PW6B95-D3(BJ)//ωB97X-D3(BJ) run on the reactant complex of the gas-phase oxidative addition Mo(CO)5 + HCl → MoHCl(CO)5, singlet (remark: not checked against measurements) finished: enthalpy at 298 K relative to the separated reactants = -51.9 kJ/mol
r2SCAN ΔSCF on HSE06 geometries run on amorphous HfO2 on amorphous Al2O3, Al atom (bonded to 4 O at 1.71 to 1.72 Å; 2.2 Å from the defect's centre; 1.5 Å into the amorphous Al2O3 from the interface) at an O vacancy (charge +2; 1.9 Å into the amorphous Al2O3 from the interface) in a stack (remark: atoms' shifts narrowly missed their lab check; one small model of the interface; includes a wider rearrangement of the stack; the frozen core made Al's shifts 12% off in test molecules) finished: core-level Al 2p binding-energy shift (relative to the same atom without the defect) = 0.28 eV
RPBE run on Rh(110) substrate with a pseudomorphic Ir coating (remark: the same calculation in r2SCAN+rVV10 missed its lab check on wetting) finished: energy per atom to add monolayer 1 from the unstrained bulk metal (negative if it wets) = 0.31 eV, energy per atom to add monolayer 2 from the unstrained bulk metal = -0.10 eV, energy per atom to add monolayer 3 from the unstrained bulk metal = 0.07 eV, change in surface energy from the first monolayer, against the bulk metal = 0.47 J/m², binding energy per atom of the first monolayer against free atoms (positive if bound) = 6.22 eV, energy per atom to bury the first monolayer under the substrate's top layer = -0.38 eV
DFT-HSE06 run on an O vacancy with added H near the interface of orthorhombic Hf0.5Zr0.5O2(100) on amorphous SiO2, 0.7 Å into the orthorhombic Hf0.5Zr0.5O2 from interface 1 (remark: one site in one model; the passivant doesn't stay bonded at the defect; includes a wider rearrangement of the stack; its depth differs with its charge; not checked against measurements) finished: binding energy (positive if bound) relative to a free H atom (Fermi level at the VBM of orthorhombic Hf0.5Zr0.5O2) = 6.15 eV, binding energy (positive if bound) relative to a free H atom (Fermi level at mid-gap of orthorhombic Hf0.5Zr0.5O2) = 3.37 eV